{"compound": "W (bcc) sigma-5 (310)[001] symmetric tilt boundary containing Ru", "system": "Γ = 1/0.79 atoms/nm²", "method": "r2SCAN", "remark": "not checked against measurements", "ΔE_seg,FS from substitutional bulk W, minimum-energy site on either fracture surface, negative if bound [eV]": -1.74}
{"compound": "non-crystalline Ga-Zn oxide of metal composition Ga:Zn = 1:1", "system": "Ga atom (with a share of the trapped electrons; neighbours O at 1.85, 1.96 and 2.06 Å; nearest metal Ga at 2.49 Å; 1.22 Å from the defect) at an O vacancy (charge 0; the missing O was bonded to 2 Ga and 2 Zn; nearest metals Ga at 1.2 Å, Ga at 1.6 Å, Zn at 2.4 Å, Zn at 2.4 Å and Zn at 3.4 Å)", "method": "r2SCAN", "remark": "a learned potential made the glass", "Δns in the atomic sphere relative to the same atom without the defect": 0.13}
{"compound": "cadmium telluride", "system": "interstitial Pd atom (Pd_i)", "method": "DD-RSH-CAM", "remark": "a lower state may be missing; this method missed its lab check on levels", "0–0 transition energy for electron capture starting from charge state +1 [eV]": 1.54, "dFC (electron capture, initial charge state +1) [eV]": 0.23, "mean phonon energy Eph for capture of an electron by the +1 charge state [meV]": 15, "Huang–Rhys factor (lower bound) for electron capture in the +1 charge state": 15.0, "classical nonradiative multiphonon (NMP) barrier for electron capture in charge state +1 [eV]": 1.92, "vertical emission energy for radiative electron capture by the +1 state [eV]": 1.32}
{"compound": "Be on Zr's site in amorphous ZrB2", "system": "mean over sites", "method": "r2SCAN", "remark": "not checked against measurements; a learned potential made the glass; some hops differ from the host atom's; sites were chosen for an easy hop of the host's atom", "vacancy binding energy, Eb, with a neighbouring Zr vacancy (positive if attractive) [eV]": 0.19, "activation energy offset from zirconium self-diffusion by vacancy hopping (migration energy difference minus vacancy binding energy) [eV]": -1.24}
{"compound": "(2×1) Si(100) with one fluorine atom chemisorbed on each atom of the surface dimers", "system": "etch step (*Si)2(*SiF)SiF + NF3(g) → (*Si)(*SiF)SiF2 + *Si(NF2) (NF3 breaking the Si-Si back bond), periodic slab with a lateral area of 1.18 nm²", "method": "rev-vdW-DF2//r²SCAN+rVV10", "remark": "not checked against measurements", "reactant adsorption energy (negative if bound) [eV]": -0.18, "reaction energy E_rxn of product formation at the best site located, referenced to infinitely separated reactants [eV]": -2.15}
{"compound": "monoclinic hafnium oxide", "system": "Os at the Hf position (Os_Hf), charge -3, spin 1/2, about C1 symmetry, nucleus: O with 1 Os at 2.01 Å and 3 Hf at 2.07 to 2.22 Å, 2.01 Å from the atom with the most spin", "method": "HSE06", "remark": "this charge is never the stable one", "¹⁷O hyperfine coupling (Axx + Ayy + Azz)/3 [MHz]": 0.32, "A_dip(¹⁷O) (A∥ = A_iso + 2A_dip) [MHz]": -7.31, "spin density integrated over the atom's Voronoi cell [electrons]": 0.058, "spin-up minus spin-down p occupation in the atom's PAW sphere [electrons]": 0.025}
{"compound": "decomposition of adsorbed SiClF2 to adsorbed SiClF and adsorbed F on silicon-terminated HfSi(210) (indexed with b < c < a)", "method": "optB88-vdW//rev-vdW-DF2", "remark": "the same calculation in rev-vdW-DF2 missed its lab check", "forward activation barrier from the adsorbed reactant [eV]": 0.30}
{"compound": "argutite (germanium dioxide)", "system": "Al–Al defect pair (Al_Ge–Al_Ge), lowest-energy structure taken separately for each charge", "method": "HSEsol", "remark": "the supercell may bias an open shell's anisotropy; not checked against measurements", "lowest eigenvalue of the elastic dipole tensor in charge state 0 (positive for lattice expansion) [eV]": -6.6, "P2 (q = 0), elastic dipole tensor eigenvalue with P1 ≤ P2 ≤ P3 (positive for expansion) [eV]": 1.2, "largest principal value of the elastic dipole tensor in charge state 0 (positive for lattice expansion) [eV]": 9.4}
{"compound": "a-InGaZnO4 (low density, 5.24 g/cc)", "system": "In atom (neighbours O at 2.05, 2.12, 2.23 and 2.26 Å; nearest metal Ga at 3.11 Å; 2.0 Å from the defect) with the most spin in its sphere at an O vacancy with one H 3.9 Å away (charge 0; as H on metal; the missing O was bonded to 1 In, 2 Ga and 1 Zn; the metals nearest to the vacant site are In at 2.0 Å, Zn at 2.3 Å, Zn at 2.4 Å, In at 2.6 Å and Zn at 3.5 Å)", "method": "HSE06 on r²SCAN geometries", "remark": "a learned potential made the glass; it may ionize in a larger cell; this form is never the stable one in HSE06", "s-projected atomic spin population (PAW sphere) [electrons]": 0.124, "on-site p spin magnetisation within the PAW radius [electrons]": 0.061, "atomic d spin population ρd within the PAW radius [electrons]": 0.003}
{"compound": "the fourth intermediate in the aqueous cleavage of the Si-N bond of SiF3-NHCH3 (a cluster model of SiCN) by water (helped by H3PO4)", "system": "3 further explicit waters, etchant at 1 mol/L, associative path; at this point: adduct", "method": "ωB97M-V/SMD//B3LYP-D4", "Wiberg bond index of the Si–N bond to the leaving group": 0.47, "partial charge on the central Si from IAO population analysis [e]": 2.01, "IAO partial charge of the leaving nitrogen atom [e]": -0.64, "WBI of the newly formed Si–O bond": 0.70}
{"compound": "BiSbTe3", "space_group": "P2/m", "system": "Co on Sb's site, an ordered alloy, with the pure elements as reservoirs", "method": "rev-vdW-DF2 with HSE06 band edges", "remark": "an unsure finite-size correction; not checked against measurements", "defect formation energy at mid-gap [eV]": 1.07, "most stable charge state with the Fermi level at midgap [e]": 0.00}
{"compound": "perovskite SrHfO3 with 2 Bi for Sr and 1 Sr vacancy in 8 formula units", "system": "lowest arrangement found, stress-free, space group Pm, pseudocubic axes a ≤ b ≤ c", "method": "PBEsol", "remark": "not checked against measurements; the cell is polar, so this may be a frozen ferroelectric's response; includes local shifts around the defects", "ionic contribution to the polarization based on formal charges [μC/cm²]": 9.0}
{"compound": "unfunctionalized AlN(10-10)", "system": "ordered monolayer of the phosphonic acid C11H25O3P (R-PO(OH)2 → RPO3H* + H*, R = undecyl, H* on a surface anion), coverage 2.59 molecules nm⁻², 2 per surface cell", "method": "rev-vdW-DF2", "remark": "this kind of calculation missed its lab check; such tilts were far too large; protons moved, so the layer isn't quite the equation's product", "average inclination of the tails to the substrate normal [degrees]": 62.5}
{"compound": "Ta2AlC", "space_group": "P6_3/mmc", "system": "N bound to the Al vacancy, N coordinated by 3 Al and 2 Ta, vacancy formation energy included, N from NH3 releasing H2, removed Al referenced to elemental Al", "method": "RPBE on rescaled r²SCAN geometries", "remark": "not checked against measurements; a site further from the vacancy may bind it more", "heat of solution without zero-point correction [eV]": 2.69, "energy of solution corrected for zero-point vibrations using r2SCAN frequencies [eV]": 2.30}
{"compound": "a-AlF3", "system": "reaction Al(py)* + pyridine(g) → Al(py)2* (py = pyridine) at a top Al atom (originally bonded to 5 F), lateral cell area of 1.39 nm²", "method": "rev-vdW-DF2//r²SCAN+rVV10", "remark": "not checked against measurements; a state may be metastable; one site of one small amorphous model", "reaction energy of the ligand uptake step [eV]": -1.50}
{"compound": "threefold-coordinated Si with two O and one Si neighbours and an unpaired dangling bond, near the SiO2/Si(110) interface", "system": "1.4 Å into the amorphous SiO2 from interface 1, total charge 0, reaction: Si• + NH3 → Si-NH2 + H", "method": "r2SCAN", "remark": "one path at one site in one model; the bonds that change differ from those named; the released atom ends up bonded, not free; only one step of a longer route, starting from an intermediate; not checked against measurements", "energy of the transition state with respect to the neutral dangling bond plus free NH3 [eV]": 0.28}
{"compound": "monoclinic gallium oxide", "system": "Se at the O position (Se_O), charge +1, spin 1/2, on the O site with 3 Ga at a mean 1.91 Å, about C1 symmetry, nucleus: Ga with 4 O at 1.82 to 1.88 Å, 2.99 Å from the atom with the most spin", "method": "DD-PBE0 on HSE06 geometries", "remark": "this charge is never the stable one", "e²qQ/h for ⁶⁹Ga [MHz]": 16.6, "spin density integrated over the atom's Voronoi cell [electrons]": -0.002}
{"compound": "monoclinic (P21/c) ZrO2 with Be on 3.12% of the cation sites and compensating vacancies on 1.56% of the O sites", "system": "clamped to the polar phase's (001) plane at 0% biaxial strain, in its own lowest orientation, one quasi-random Zr31BeO63 cell", "method": "PBEsol", "remark": "not checked against measurements", "relative energy with respect to the ferroelectric Pca2_1 film [meV per formula unit]": -55.9}
{"compound": "intermediate of the gas-phase ligand exchange Ir(hfac)(CO)2 + AlCl3 → IrCl(CO)2 + Al(hfac)Cl2", "system": "singlet, with both the old and the new bonds; hfac: hexafluoroacetylacetonate", "method": "ωB97X-D3(BJ)", "Ir-O bond length (bond that breaks during the reaction) [angstrom]": 2.09, "MBO(Ir–O) for the bond broken during the reaction": 0.28, "Al-Cl bond length (bond that breaks during the reaction) [angstrom]": 2.24, "MBO(Al–Cl) for the bond broken during the reaction": 0.78, "Ir–Cl distance (bond formed in the reaction) [angstrom]": 2.40, "MBO of the Ir–Cl bond that forms in the reaction": 0.44}
{"compound": "indium phosphide", "space_group": "F-43m", "system": "In-site Mn in the core of the 90° In-core Shockley partial, Burgers vector 1/6⟨112⟩, line along ⟨110⟩, glide plane (111), core structure: glide set, with the double-period reconstruction, one defect per 16.7 Å of line", "method": "r2SCAN", "remark": "this method missed its lab check in Si; includes the potential of a charged line, which depends on the cell", "defect–dislocation binding energy (>0 attractive), Fermi level 64% up the band gap, core charge +1, bulk charge -1 [eV]": 0.30, "dislocation binding energy of the defect with charge +1, positive if attractive [eV]": 1.46, "dislocation binding energy of the defect with charge -1, positive if attractive [eV]": -0.26}
{"compound": "antipolar orthorhombic (Pbca) Hf0.5Zr0.5O2 with Sr on 6.25% of the cation sites and compensating vacancies on 3.12% of the O sites", "system": "clamped to the polar phase's (111) plane at -2% biaxial strain, in its own lowest orientation, one quasi-random Hf15Zr15Sr2O62 cell", "method": "LDA", "remark": "not checked against measurements", "computed electronic band gap (counting any defect levels) [eV]": 3.95}
{"compound": "β-Si3N4(0001) functionalized with NH2 at 6.0/nm² and NH at 6.0/nm²", "system": "gain peak (mostly the scissor of NH2 bonded to Si) in the infrared difference spectrum (after less before, reacting groups only, field normal to the surface, 20 cm-1 line width) of the step Ru(chd)(CO)3 → Ru(chd)(CO)2* + CO (chd = 1,3-cyclohexadiene), lateral cell size 1.5 nm²", "method": "r²SCAN+rVV10", "remark": "not checked against measurements; the product may have lower forms", "IR intensity gained per cell (single-line equivalent at equal height) [km/mol]": 21}
{"compound": "the aqueous cleavage of the Si-N bond of Si(NH2)F2-NHSiH3 (a cluster model of silicon nitride) by HF with HCl", "system": "3 further explicit waters, etchant at 1 mol/L, its parts already together, associative path", "method": "PBE0-D3(BJ)/SMD//B3LYP-D4", "remark": "this method missed its lab check; the change with temperature is unreliable; probably overstates the barrier, as another protonated group would leave first; ωB97M-V's Si-N barriers are far below those from measured etch rates", "log₁₀(k_TST/s⁻¹) per bond (80 °C, [preassociated etchant] = 1 M)": 4.6}
{"compound": "amorphous In-Ga-Zn oxide (In:Ga:Zn = 3:1:1)", "system": "In atom (bonded to 4 O; to 6 O without the defect; 2.21 Å from the defect) at an O vacancy (charge 0; the missing O was bonded to 2 In, 1 Ga and 1 Zn; nearest metals Ga at 1.4 Å, In at 2.0 Å, In at 2.2 Å, Zn at 2.6 Å and Ga at 3.2 Å)", "method": "r2SCAN", "remark": "such values missed their lab check, which had only other elements; a learned potential made the glass; it may ionize in a larger cell; the sign means little, as η is near 1", "¹¹⁵In quadrupolar coupling constant C_Q [MHz]": 277, "quadrupolar asymmetry": 0.94}